First-principles data

DFT (r2SCAN) predicts that Fe₃Y₄B₆ (space group No. 12) has a ħω_p of 1.39 eV, an rms band velocity at the Fermi level of 1.91 ×10⁵ m/s, a λ × ρ_0 of 51.6 ×10⁻¹⁶ Ω m², a minimum plasma energy ħω_p of 1.22 eV, a highest plasma frequency ω_p in any direction of 1.64 eV and a resistivity–mean free path product along the best axis of 37.1 ×10⁻¹⁶ Ω m².

DFT (r2SCAN) gives Au₂Ca₃As (space group No. 164) a ħω_p of 3.80 eV, an rms band velocity at the Fermi level of 5.81 ×10⁵ m/s, a λ × ρ_0 of 21.7 ×10⁻¹⁶ Ω m², a minimum plasma energy ħω_p of 3.65 eV, a highest plasma frequency ω_p in any direction of 3.87 eV and a resistivity–mean free path product along the best axis of 21.0 ×10⁻¹⁶ Ω m².

DFT (r2SCAN) predicts that SnCo₂La₂GeC (space group No. 8) has a ħω_p of 3.09 eV, an rms band velocity at the Fermi level of 3.59 ×10⁵ m/s, a λ × ρ_0 of 19.5 ×10⁻¹⁶ Ω m², a minimum plasma energy ħω_p of 2.69 eV, a highest plasma frequency ω_p in any direction of 3.29 eV and a resistivity–mean free path product along the best axis of 18.0 ×10⁻¹⁶ Ω m².

r²SCAN+rVV10 gives PtNiS₄ (space group No. 12) a ħω_p of 1.76 eV, an rms band velocity at the Fermi level of 2.95 ×10⁵ m/s, a λ × ρ_0 of 49.0 ×10⁻¹⁶ Ω m², a minimum plasma energy ħω_p of 1.29 eV, a highest plasma frequency ω_p in any direction of 1.97 eV and a resistivity–mean free path product along the best axis of 39.3 ×10⁻¹⁶ Ω m².

DFT (r2SCAN) predicts that Mn₄GeSiC₂ (space group No. 187) has a ħω_p of 0.92 eV, an rms band velocity at the Fermi level of 2.16 ×10⁵ m/s, a λ × ρ_0 of 133 ×10⁻¹⁶ Ω m², a minimum plasma energy ħω_p of 0.91 eV, a highest plasma frequency ω_p in any direction of 0.95 eV and a resistivity–mean free path product along the best axis of 116 ×10⁻¹⁶ Ω m².

DFT (r2SCAN) gives AuMn (space group No. 123) a ħω_p of 5.91 eV, an rms band velocity at the Fermi level of 8.01 ×10⁵ m/s, a λ × ρ_0 of 11.5 ×10⁻¹⁶ Ω m², a minimum plasma energy ħω_p of 5.75 eV, a highest plasma frequency ω_p in any direction of 6.23 eV and a resistivity–mean free path product along the best axis of 10.3 ×10⁻¹⁶ Ω m².

DFT (r2SCAN) gives Fe₃V₅ (space group No. 123) a ħω_p of 3.66 eV, an rms band velocity at the Fermi level of 2.94 ×10⁵ m/s, a λ × ρ_0 of 12.6 ×10⁻¹⁶ Ω m², a minimum plasma energy ħω_p of 2.36 eV, a highest plasma frequency ω_p in any direction of 4.16 eV and a resistivity–mean free path product along the best axis of 9.72 ×10⁻¹⁶ Ω m².

DFT (r2SCAN) predicts that AlGa₅ (space group No. 65) has a ħω_p of 11.43 eV, an rms band velocity at the Fermi level of 15.8 ×10⁵ m/s, a λ × ρ_0 of 6.20 ×10⁻¹⁶ Ω m², a minimum plasma energy ħω_p of 10.91 eV, a highest plasma frequency ω_p in any direction of 11.96 eV and a resistivity–mean free path product along the best axis of 5.66 ×10⁻¹⁶ Ω m².

DFT (r2SCAN) gives InMg₂Sc (space group No. 123) a ħω_p of 5.05 eV, an rms band velocity at the Fermi level of 6.38 ×10⁵ m/s, a λ × ρ_0 of 13.3 ×10⁻¹⁶ Ω m², a minimum plasma energy ħω_p of 4.68 eV, a highest plasma frequency ω_p in any direction of 5.22 eV and a resistivity–mean free path product along the best axis of 12.5 ×10⁻¹⁶ Ω m².

DFT (r2SCAN) gives Al₂Zn₂MgSr (space group No. 164) a ħω_p of 4.90 eV, an rms band velocity at the Fermi level of 7.37 ×10⁵ m/s, a λ × ρ_0 of 15.8 ×10⁻¹⁶ Ω m², a minimum plasma energy ħω_p of 4.39 eV, a highest plasma frequency ω_p in any direction of 5.14 eV and a resistivity–mean free path product along the best axis of 14.5 ×10⁻¹⁶ Ω m².

DFT (r2SCAN) predicts that Ti₄PN₂S (space group No. 187) has a ħω_p of 3.88 eV, an rms band velocity at the Fermi level of 4.19 ×10⁵ m/s, a λ × ρ_0 of 14.3 ×10⁻¹⁶ Ω m², a minimum plasma energy ħω_p of 3.67 eV, a highest plasma frequency ω_p in any direction of 3.98 eV and a resistivity–mean free path product along the best axis of 13.6 ×10⁻¹⁶ Ω m².

DFT (r2SCAN) predicts that EuPdH3 (space group Pm-3m) has a ħω_p of 4.81 eV, an rms band velocity at the Fermi level of 6.46 ×10⁵ m/s, a λ × ρ_0 of 15.6 ×10⁻¹⁶ Ω m² and a charge-current spin polarization P_j of -40 %.

DFT (r2SCAN) predicts that CaNi2Al4 (space group Pnma) has a ħω_p of 4.17 eV, an rms band velocity at the Fermi level of 5.30 ×10⁵ m/s, a λ × ρ_0 of 15.7 ×10⁻¹⁶ Ω m², a minimum plasma energy ħω_p of 2.24 eV, a highest plasma frequency ω_p in any direction of 5.92 eV and a resistivity–mean free path product along the best axis of 8.32 ×10⁻¹⁶ Ω m².

DFT (r2SCAN) gives PtPdNi₂Mn (space group No. 11) a ħω_p of 4.56 eV, an rms band velocity at the Fermi level of 3.84 ×10⁵ m/s, a λ × ρ_0 of 12.3 ×10⁻¹⁶ Ω m², a minimum plasma energy ħω_p of 4.38 eV, a highest plasma frequency ω_p in any direction of 4.67 eV and a resistivity–mean free path product along the best axis of 11.4 ×10⁻¹⁶ Ω m².

DFT (r2SCAN) gives Y3RhSn3 (space group C2/m) a ħω_p of 2.45 eV, an rms band velocity at the Fermi level of 3.19 ×10⁵ m/s, a λ × ρ_0 of 28.2 ×10⁻¹⁶ Ω m², a minimum plasma energy ħω_p of 1.82 eV, a highest plasma frequency ω_p in any direction of 2.74 eV and a resistivity–mean free path product along the best axis of 22.3 ×10⁻¹⁶ Ω m².

DFT (r2SCAN) gives Pd₃Se₂ (space group No. 155) a ħω_p of 3.42 eV, an rms band velocity at the Fermi level of 4.77 ×10⁵ m/s, a λ × ρ_0 of 21.4 ×10⁻¹⁶ Ω m², a minimum plasma energy ħω_p of 3.39 eV, a highest plasma frequency ω_p in any direction of 3.49 eV and a resistivity–mean free path product along the best axis of 21.2 ×10⁻¹⁶ Ω m².

DFT (r2SCAN) predicts that Y2Rh5GeB2 (space group P4/mbm) has a ħω_p of 2.99 eV, an rms band velocity at the Fermi level of 5.07 ×10⁵ m/s, a λ × ρ_0 of 29.1 ×10⁻¹⁶ Ω m², a minimum plasma energy ħω_p of 1.53 eV, a highest plasma frequency ω_p in any direction of 4.70 eV and a resistivity–mean free path product along the best axis of 12.2 ×10⁻¹⁶ Ω m².

DFT (r2SCAN) predicts that Au₂NbTa₂ (space group No. 139) has a ħω_p of 4.11 eV, an rms band velocity at the Fermi level of 4.25 ×10⁵ m/s, a λ × ρ_0 of 13.0 ×10⁻¹⁶ Ω m², a minimum plasma energy ħω_p of 3.35 eV, a highest plasma frequency ω_p in any direction of 4.44 eV and a resistivity–mean free path product along the best axis of 11.2 ×10⁻¹⁶ Ω m².

DFT (r2SCAN) predicts that Sc5ZrRu6 (space group Immm) has a ħω_p of 5.96 eV, an rms band velocity at the Fermi level of 6.08 ×10⁵ m/s, a λ × ρ_0 of 9.20 ×10⁻¹⁶ Ω m², a minimum plasma energy ħω_p of 5.56 eV, a highest plasma frequency ω_p in any direction of 6.60 eV and a resistivity–mean free path product along the best axis of 7.75 ×10⁻¹⁶ Ω m².

DFT (r2SCAN) gives La2C2S (space group C2/c) a ħω_p of 2.61 eV, an rms band velocity at the Fermi level of 4.36 ×10⁵ m/s, a λ × ρ_0 of 34.6 ×10⁻¹⁶ Ω m², a minimum plasma energy ħω_p of 1.43 eV, a highest plasma frequency ω_p in any direction of 3.42 eV and a resistivity–mean free path product along the best axis of 22.2 ×10⁻¹⁶ Ω m².

DFT (r2SCAN) gives AuRhHf (space group No. 129) a ħω_p of 4.49 eV, an rms band velocity at the Fermi level of 5.26 ×10⁵ m/s, a λ × ρ_0 of 13.7 ×10⁻¹⁶ Ω m², a minimum plasma energy ħω_p of 3.48 eV, a highest plasma frequency ω_p in any direction of 4.91 eV and a resistivity–mean free path product along the best axis of 11.9 ×10⁻¹⁶ Ω m².

DFT (r2SCAN) predicts that NiRhPdGa (space group F-43m) has a ħω_p of 4.43 eV, an rms band velocity at the Fermi level of 3.06 ×10⁵ m/s, a λ × ρ_0 of 11.3 ×10⁻¹⁶ Ω m² and a charge-current spin polarization P_j of 55 %.

DFT (r2SCAN) gives Zn₂PtHf (space group No. 63) a ħω_p of 4.39 eV, an rms band velocity at the Fermi level of 4.76 ×10⁵ m/s, a λ × ρ_0 of 13.4 ×10⁻¹⁶ Ω m², a minimum plasma energy ħω_p of 4.25 eV, a highest plasma frequency ω_p in any direction of 4.64 eV and a resistivity–mean free path product along the best axis of 11.9 ×10⁻¹⁶ Ω m².

DFT (r2SCAN) predicts that Cr5B2P (space group I4/mcm) has a ħω_p of 2.81 eV, an rms band velocity at the Fermi level of 2.18 ×10⁵ m/s, a λ × ρ_0 of 14.8 ×10⁻¹⁶ Ω m², a minimum plasma energy ħω_p of 2.70 eV, a highest plasma frequency ω_p in any direction of 2.86 eV and a resistivity–mean free path product along the best axis of 14.4 ×10⁻¹⁶ Ω m².